Computed values

ordered Ge₀.₂₅Si₀.₇₅O₂ (Cmmm), under +1.12% shear between [010] and [001] by rigid-ion Morse (force field) -> strain-induced change in total energy 0.360 meV per atom, τ_shear 1.210 GPa
B₂NAs (P4̄m2), under biaxial strain of -1% in the (110) plane by MACE-MPA-0+D3(BJ) (machine-learned potential) (remark: doubtful: it relaxed to a cell whose proportions differ from the given one's by over 8%) -> strain-induced change in total energy 2.282 meV per atom, half-trace of the in-plane stress tensor (compression negative) -3.828 GPa
NiAs2O6 (P-31m), -1% biaxial strain in the (0001) plane by MACE-MPA-0 (machine-learned potential) -> strain-induced change in total energy 2.955 meV per atom, half-trace of the in-plane stress tensor (compression negative) -4.674 GPa
rubidium bromide (RbBr) (Pm3̄m), under biaxial strain of +2% in the (001) plane by optB88-vdW -> strain-induced change in total energy 3.878 meV per atom, half-trace of the in-plane stress tensor (compression negative) 0.850 GPa
wolfram (W) (Im3̄m), under biaxial strain of -1% in the (001) plane by spline MEAM (force field) -> strain-induced change in total energy 5.932 meV per atom, half-trace of the in-plane stress tensor (compression negative) -5.965 GPa
CoNi₂B₃ (Amm2), under biaxial strain of +1% in the (001) plane by SevenNet-l3i5 (machine-learned potential) -> strain-induced change in total energy 1.472 meV per atom, half-trace of the in-plane stress tensor (compression negative) 2.917 GPa
RuCo3Ge2Si2 (Cm), -3% biaxial strain in the (001) plane by MACE-MPA-0 (machine-learned potential) -> strain-induced change in total energy 15.70 meV per atom, half-trace of the in-plane stress tensor (compression negative) -5.367 GPa
HfMoN₂ (P3̄m1), under biaxial strain of -0.8% in the (101̄0) plane by r²SCAN -> strain-induced change in total energy 2.905 meV per atom, half-trace of the in-plane stress tensor (compression negative) -5.401 GPa